DFT-PBE gives Ti4CN3 in Cmmm (+2.4% uniaxial strain along [001]) a lattice constant a of 6.003 Å, a b lattice parameter of 8.511 Å, a unit-cell parameter c of 3.089 Å, a D_calc of 5.166 g/cc, an average nearest-neighbor distance ⟨d_NN⟩ of 2.124 Å and a smallest first-neighbour distance of nitrogen of 2.128 Å.